A Hᵢ center in CdGaSbSe (R3m) (in the growth that favours it most) was studied in r2SCAN+rVV10 with HSE06 band edges, where its formation energy E_f of the defect with charge +1 for a Fermi level at the top of the valence band equals 1.25 eV and its formation energy E_f of the defect with charge -1 for a Fermi level at the top of the valence band equals 2.77 eV.
Ga vacancy in GaAl2As3 (Cc) (in the growth that favours it most) was studied in r2SCAN with HSE06 band edges, where its formation energy E_f of the defect with charge +1 for a Fermi level at the top of the valence band equals 2.66 eV, its formation energy E_f of the defect with charge -1 for a Fermi level at the top of the valence band equals 3.92 eV, its formation energy E_f of the defect with charge -2 for a Fermi level at the top of the valence band equals 4.68 eV and its formation energy E_f of the defect with charge -3 for a Fermi level at the top of the valence band equals 5.97 eV.
Within r2SCAN with HSE06 band edges, a S_Ge center in GeS₄Si (I4̄) (in the growth that favours it most) is found to have a formation energy E_f of the defect with charge +2 for a Fermi level at the top of the valence band of 0.72 eV, a formation energy E_f of the defect with charge +1 for a Fermi level at the top of the valence band of 1.25 eV, a formation energy E_f of the defect with charge 0 for a Fermi level at the top of the valence band of 2.46 eV, a formation energy E_f of the defect with charge -1 for a Fermi level at the top of the valence band of 4.68 eV and a formation energy E_f of the defect with charge -2 for a Fermi level at the top of the valence band of 7.37 eV.
Within r2SCAN with HSE06 band edges, a V_O center in MoO₇TeZn₂ (P2₁) (site 2a at 0.25 0.99 0.05, in the growth that favours it most) is found to have a formation energy E_f of the defect with charge +2 for a Fermi level at the top of the valence band of -3.85 eV, a formation energy E_f of the defect with charge +1 for a Fermi level at the top of the valence band of -1.05 eV, a formation energy E_f of the defect with charge 0 for a Fermi level at the top of the valence band of 1.55 eV and a formation energy E_f of the defect with charge -1 for a Fermi level at the top of the valence band of 6.38 eV.